First-principles data

| formula | system | functional | remark | result |
|---|---|---|---|---|
| Si(110), with one H on each top Si atom | etch step (*Si)(*SiH)SiF2 + H2O(g) → (*Si)SiF2(OH) + *SiH2 (H2O breaking the Si-Si chain bond; once the site has reacted with 1 HF), 1.25 nm² cell | transition-state theory on rev-vdW-DF2//r²SCAN+rVV10 | r2SCAN+rVV10 missed its lab check on barriers | log10 of the rate per empty site in s⁻¹ for gas-phase reactant at 1 Torr crossing the barrier at 25 °C -14.5; log10 of the rate per empty site in s⁻¹ for gas-phase reactant at 1 Torr crossing the barrier at 250 °C -7.5; log10 of the rate per empty site in s⁻¹ for gas-phase reactant at 1 Torr crossing the barrier at 600 °C -3.6; log10 of the first-order rate constant in s⁻¹ for reaction of the adsorbed reactant at 25 °C -7.8 |
| amorphous SiO2 with an OH coverage of 4.1 nm⁻² | etch step (*O)SiF3 + HCl(g) → *OH + SiClF3(g) (HCl breaking the last Si-O back bond; once the site has reacted with 2 HF), four-coordinate silicon site, initial bond distances 1.56, 1.57 and 1.57 Å to fluorine and 1.60 Å to oxygen, 1.45 nm² cell | transition-state theory on rev-vdW-DF2//r²SCAN+rVV10 | r2SCAN+rVV10 missed its lab check on barriers; one patch of a glass that a learned potential made; one site of one small amorphous model; the surface is metastable, as it has a lower form | log10 of the rate per empty site in s⁻¹ for gas-phase reactant at 1 Torr crossing the barrier at 25 °C -14.2; log10 of the rate per empty site in s⁻¹ for gas-phase reactant at 1 Torr crossing the barrier at 250 °C -7.2; log10 of the rate per empty site in s⁻¹ for gas-phase reactant at 1 Torr crossing the barrier at 600 °C -3.5; log10 of the first-order rate constant in s⁻¹ for reaction of the adsorbed reactant at 25 °C -10.0; log10 of the first-order rate constant in s⁻¹ for reaction of the adsorbed reactant at 250 °C -0.7; log10 of the first-order rate constant in s⁻¹ for reaction of the adsorbed reactant at 600 °C 4.1 |
| Si(001)-(2×1):H | reaction SnCl2(g) + H* → SnHCl2* (insertion in a surface bond) at a surface Ge atom next to Si, 2.36 nm² surface cell | transition-state theory on HSE06-D3(BJ)//r²SCAN+rVV10 with a ωB97M-V cluster correction | not checked against measurements | log10 reaction rate (s⁻¹ per free site, from the gas, 1 Torr, 400 °C) -5.3; log10 reaction rate (s⁻¹ per free site, from the gas, 1 Torr, 600 °C) -3.7; log10 reaction rate (s⁻¹ per free site, from the gas, 1 Torr, 800 °C) -2.6; log10 reaction rate (s⁻¹ per free site, from the gas, 1 Torr, 1000 °C) -1.9; log10 of the first-order rate constant in s⁻¹ for barrier crossing from the adsorbed state at 400 °C 1.1; log10 of the first-order rate constant in s⁻¹ for barrier crossing from the adsorbed state at 600 °C 3.8 |
| β-Si3N4 (0001) surface with NH2 and NH densities of 6.0 and 6.0 nm⁻², respectively | reaction N-H* + MoF6 → N-MoF5* + HF (first ligand exchange), surface cell area 1.50 nm² | transition-state theory on HSE06-D3(BJ)//r²SCAN+rVV10 with a ωB97M-V cluster correction | r2SCAN+rVV10 missed its lab check on barriers; a lower path may exist | base-10 logarithm of the per-site rate (s⁻¹, per free site) of barrier crossing from the gas at 1 Torr and 200 °C -1.8; base-10 logarithm of the per-site rate (s⁻¹, per free site) of barrier crossing from the gas at 1 Torr and 300 °C -1.4; base-10 logarithm of the per-site rate (s⁻¹, per free site) of barrier crossing from the gas at 1 Torr and 400 °C -1.0; log₁₀ of the first-order rate constant for reaction from the adsorbed state, in s⁻¹, at 100 °C -3.7; log₁₀ of the first-order rate constant for reaction from the adsorbed state, in s⁻¹, at 200 °C -0.2; log₁₀ of the first-order rate constant for reaction from the adsorbed state, in s⁻¹, at 300 °C 2.0 |
| vicinal 4H-SiC(0001) surface with bilayer steps and H termination | reaction CH3(g) + H* → CH4(g) (abstraction by a radical) at a surface C atom at a step's edge, surface cell area 2.62 nm² | transition-state theory on ωB97M-V//r²SCAN+rVV10 with a CCSD(T) cluster correction | r2SCAN+rVV10 missed its lab check on barriers | base-10 logarithm of the per-site rate (s⁻¹, per free site) of barrier crossing from the gas at 1 Torr and 1100 °C 2.1; base-10 logarithm of the per-site rate (s⁻¹, per free site) of barrier crossing from the gas at 1 Torr and 1350 °C 2.5; base-10 logarithm of the per-site rate (s⁻¹, per free site) of barrier crossing from the gas at 1 Torr and 1600 °C 2.8 |
| hydrogen-terminated germanium (111) with one Ge-H bond per top-layer atom | etch step (*Ge)SiHF2 + HCl(g) → *GeH + SiHClF2(g) (HCl breaking the last Si-Ge back bond), 1.25 nm² supercell | transition-state theory on HSE06-D3(BJ)//r²SCAN+rVV10 | r2SCAN+rVV10 missed its lab check on barriers | log10 reaction rate (s⁻¹ per free site, from gas, 1 Torr, 25 °C) -17.1; log10 reaction rate (s⁻¹ per free site, from gas, 1 Torr, 250 °C) -8.8; log10 reaction rate (s⁻¹ per free site, from gas, 1 Torr, 600 °C) -4.3; base-10 logarithm of the first-order rate constant in s⁻¹ for reaction of the adsorbed reactant at 25 °C -11.3; base-10 logarithm of the first-order rate constant in s⁻¹ for reaction of the adsorbed reactant at 250 °C -1.7 |
| clean m-HfO2(-111) | etch step *Hf + *OH + HBr(g) → *Hf-Br + H2O(g) (HBr turning OH into H2O; once the site has reacted with 1 HBr), surface unit cell of 1.31 nm² | transition-state theory on ωB97M-V//r²SCAN+rVV10 | not checked against measurements; the products lie above the transition state | log10 of the rate per empty site in s⁻¹ for gas-phase reactant at 1 Torr crossing the barrier at 600 °C 3.9; log10 of the first-order rate constant in s⁻¹ for reaction of the adsorbed reactant at 25 °C 9.1; log10 of the first-order rate constant in s⁻¹ for reaction of the adsorbed reactant at 250 °C 10.5; log10 of the first-order rate constant in s⁻¹ for reaction of the adsorbed reactant at 600 °C 11.3 |
| GaN(0001) with H background coverage around the reaction site | reaction GaCl(g) + NH2* → NH(GaHCl)* (insertion in a surface bond) at a surface Ga atom, H-covered to 0.75 monolayer, next to an H-covered Ga, 1.05 nm² periodic surface cell | transition-state theory on rev-vdW-DF2//r²SCAN+rVV10 | not checked against measurements; the surface rearranged as it relaxed | base-10 logarithm of the per-site rate (s⁻¹, per free site) of barrier crossing from the gas at 1 Torr and 700 °C -3.5; base-10 logarithm of the per-site rate (s⁻¹, per free site) of barrier crossing from the gas at 1 Torr and 900 °C -2.4; base-10 logarithm of the per-site rate (s⁻¹, per free site) of barrier crossing from the gas at 1 Torr and 1100 °C -1.6; log₁₀ of the first-order rate constant for reaction from the adsorbed state, in s⁻¹, at 700 °C -0.9; log₁₀ of the first-order rate constant for reaction from the adsorbed state, in s⁻¹, at 900 °C 1.5; log₁₀ of the first-order rate constant for reaction from the adsorbed state, in s⁻¹, at 1100 °C 3.2 |